Calculated properties

When Sr2V3O8 (C2/m, #12) is calculated with DFT-PBEsol, the density of states within about 0.4 eV of the Fermi energy is 0.476 states/eV per atom, the near-EF spin polarization is 95.37 % and the maximum local spin moment is 1.031 μ_B.
When Ga2SbPAs2 (P3m1, #156) (on the lattice of Ga2AlPAs2) is calculated with DFT (LDA), the density of states within about 0.4 eV of the Fermi energy is 0.232 states/eV per atom.
When Pd2Ni (I4/mmm) (spins alternating (110) planes) is calculated with HSE03 (remark: doubtful: the run may have ended in a false, metastable or unconverged electronic or spin state), the density of states within about 0.4 eV of the Fermi energy is 0.438 states/eV per atom and the maximum local spin moment is 1.361 μ_B.
We ran MVS on CrPd5Te (P4/mmm) and found that its density of states within about 0.4 eV of the Fermi energy is 0.719 states/eV per atom and its maximum local spin moment is 3.756 μ_B.
We ran DFT-HSE06 on Pt12AlSi3 (P4/mmm, #123) and found that its density of states within about 0.4 eV of the Fermi energy is 0.295 states/eV per atom.
When TaW3Se8 (Pmm2) is calculated with rev-vdW-DF2, the density of states within about 0.4 eV of the Fermi energy is 0.310 states/eV per atom.
When V4Pd5Pt3 (C2) (+4.5% biaxial strain in the (001) plane) is calculated with DFT (LDA), the density of states within about 0.4 eV of the Fermi energy is 0.891 states/eV per atom.
We ran DFT-r2SCAN on β-Mn-type Mo3Al2C (+3% biaxial strain in the (110) plane, other dimensions held) and found that its density of states within about 0.4 eV of the Fermi energy is 0.634 states/eV per atom, its E_strain is 34.47 meV atom⁻¹ and its mean biaxial stress (tension positive) is 12.94 GPa.
When Ag12In3Bi (Im-3m, #229) is calculated with DFT-PBEsol, the density of states within about 0.4 eV of the Fermi energy is 0.299 states/eV per atom.
We ran DFT-PBEsol on SrScS2 (P4/mmm) and found that its density of states within about 0.4 eV of the Fermi energy is 0.442 states/eV per atom and its total energy with respect to the R-3m-ordered phase is 159.5 meV atom⁻¹.
When Fe6PtNi (P4/mmm, #123) (P4/mmm order with 33% unlike pairs) is calculated with MS-B86bl, the density of states within about 0.4 eV of the Fermi energy is 0.767 states/eV per atom, the near-EF spin polarization is -55.85 % and the maximum local spin moment is 2.861 μ_B.
When Ni12AlSi3 (P4/mmm, #123) (+4.5% uniaxial strain along [001]) is calculated with DFT-PBEsol, the density of states within about 0.4 eV of the Fermi energy is 0.831 states/eV per atom, the E_strain is 13.70 meV atom⁻¹ and the uniaxial stress (+ tensile, − compressive) is 9.752 GPa.
We ran DFT (LDA) on Ni2GaSnAl (P2_1/m, #11) and found that its density of states within about 0.4 eV of the Fermi energy is 0.259 states/eV per atom.
When AgCuHgGeTe4 (P1) is calculated with DFT-r2SCAN, the density of states within about 0.4 eV of the Fermi energy is 0.246 states/eV per atom.
We ran DFT-PBEsol on Ag2HgSiSe2Te2 (Fmm2, #42) and found that its density of states within about 0.4 eV of the Fermi energy is 0.139 states/eV per atom.
When MnH2 (I4/mmm, #139) (at 15 GPa) is calculated with PBEsol+SOC (remark: not the ground state), the density of states within about 0.4 eV of the Fermi energy is 0.807 states/eV per atom and the maximum local spin moment is 0.000 μ_B.
We ran revTPSS on Mo2As2P (Cm, #8) and found that its density of states within about 0.4 eV of the Fermi energy is 0.273 states/eV per atom.
We ran rev-vdW-DF2 on HfNbCS (P3m1, #156) and found that its density of states within about 0.4 eV of the Fermi energy is 0.345 states/eV per atom.
When FePt2B (Pnma, #62) (on the lattice of FeCo2B) is calculated with DFT-PBEsol, the density of states within about 0.4 eV of the Fermi energy is 0.728 states/eV per atom, the near-EF spin polarization is -16.36 % and the maximum local spin moment is 1.213 μ_B.
We ran DFT-HSE06 on Sr2PtAuGa12 (I4/mmm, #139) (+1% biaxial strain in the (100) plane) and found that its density of states within about 0.4 eV of the Fermi energy is 0.240 states/eV per atom, its E_strain is 1.521 meV atom⁻¹ and its mean biaxial stress (tension positive) is 1.160 GPa.
We ran DFT-r2SCAN on ScB12 (Fm-3m) (at 3 GPa) and found that its density of states within about 0.4 eV of the Fermi energy is 0.076 states/eV per atom.
We ran WC on MgZr2Pt9 (P4/mmm, #123) (+2% biaxial strain in the (110) plane) and found that its density of states within about 0.4 eV of the Fermi energy is 0.567 states/eV per atom.
We ran r2SCAN+rVV10 on TaWSSe3 (P-3m1, #164) (at 8 GPa) and found that its density of states within about 0.4 eV of the Fermi energy is 0.324 states/eV per atom.
When Mg2Y2Rh4SnSi3 (P-1, #2) (P-1 order with 42% unlike pairs) is calculated with HISS, the density of states within about 0.4 eV of the Fermi energy is 0.331 states/eV per atom.
When Hf2TiIrO8 (C2/m, #12) (-4.5% biaxial strain in the (001) plane, other dimensions held) is calculated with DFT-PBEsol, the density of states within about 0.4 eV of the Fermi energy is 0.401 states/eV per atom, the near-EF spin polarization is -25.01 %, the maximum local spin moment is 0.489 μ_B, the E_strain is 80.88 meV atom⁻¹ and the mean biaxial stress (tension positive) is -24.18 GPa.
When Hf4NiPd7Sn4 (P-43m, #215) is calculated with DFT (LDA), the density of states within about 0.4 eV of the Fermi energy is 0.435 states/eV per atom.
When Ti2MnAu9 (P4/mmm, #123) is calculated with DFT (LDA), the density of states within about 0.4 eV of the Fermi energy is 1.089 states/eV per atom, the near-EF spin polarization is 8.95 % and the maximum local spin moment is 4.214 μ_B.
We ran DFT-r2SCAN on HfNb6C2N5 (Imm2) (at 16 GPa) and found that its density of states within about 0.4 eV of the Fermi energy is 0.383 states/eV per atom.
When VAgCd2 (P4/mmm, #123) is calculated with DFT-r2SCAN, the density of states within about 0.4 eV of the Fermi energy is 0.469 states/eV per atom and the maximum local spin moment is 2.824 μ_B.
We ran DFT-PBEsol on Mn2ZrCSi (Cmcm, #63) (spins alternating (100) planes) and found that its density of states within about 0.4 eV of the Fermi energy is 0.862 states/eV per atom, its maximum local spin moment is 0.000 μ_B and its total energy relative to the ferromagnetically initialized calculation is 24.08 meV per Mn atom.
We ran DFT-PBEsol on MgMnCu4Zn2 (P4/mmm, #123) (-1.5% biaxial strain in the (100) plane) and found that its density of states within about 0.4 eV of the Fermi energy is 0.364 states/eV per atom, its maximum local spin moment is 3.349 μ_B, its E_strain is 4.568 meV atom⁻¹ and its mean biaxial stress (tension positive) is -3.650 GPa.
When Hf4CN3 (C2/c, #15) is calculated with DFT-PBEsol, the density of states within about 0.4 eV of the Fermi energy is 0.263 states/eV per atom.